Computed values

Within HSE06, K2LiS6Yb3 (space group C2/m) (remark: doubtful: a missing or small moment may come from starting with too little spin, or none) is found to have a calculated VBM–CBM gap of 0.00 eV.
Within BLYP, Cu3V (space group P63/mmc) is found to have a calculated VBM–CBM gap of 0.00 eV.
Within r2SCAN, AlBaCuZn (space group R3m) is found to have a calculated VBM–CBM gap of 0.00 eV.
BaMn2NdO5 (space group P4/mmm) was studied in HSE06, where its calculated VBM–CBM gap equals 0.00 eV.
InPd2Y2 (space group P4/mbm) was studied in HSE06, where its calculated VBM–CBM gap equals 0.00 eV.
AsBaCaH (space group P63mc) was studied in PBEsol, where its calculated VBM–CBM gap equals 1.64 eV.
Xe (space group Im-3m) (at 0.5 GPa) was studied in GW (G0W0 from HSE06), where its calculated VBM–CBM gap equals 9.63 eV. In experiments on Xe (solid) at ambient pressure, the band gap is 9.3 eV (at normal density).
Within HSE06, Co4Ga (space group I4/m) (treated as non-magnetic) is found to have a calculated VBM–CBM gap of 0.00 eV.
Cu2HgPbSeTe3 (space group Cm) (at the lattice parameters of Cu2HgGeSeTe3) was studied in PBEsol, where its calculated VBM–CBM gap equals 0.00 eV.
Ge4SSeTe2 (space group Cmmm) was studied in revTPSS, where its calculated VBM–CBM gap equals 0.00 eV.
Within TASK, Cd2SeTe3Zn2 (space group Pmm2) is found to have a calculated VBM–CBM gap of 1.90 eV.
Within r2SCAN, Nb3V4 (space group R-3m) is found to have a calculated VBM–CBM gap of 0.00 eV.
Within HSE06+D3(BJ), C5H10N2O5 (space group C2/c) (at 1 GPa) is found to have a calculated VBM–CBM gap of 6.34 eV.
MoPt2Se5Te (space group Cm) was studied in PBE0, where its calculated VBM–CBM gap equals 1.02 eV.
SSb4SeTe4 (space group Cm) was studied in HSEsol, where its calculated VBM–CBM gap equals 0.67 eV.
Within r2SCAN, CaCl4Pd (space group I4/mcm) is found to have a calculated VBM–CBM gap of 0.97 eV.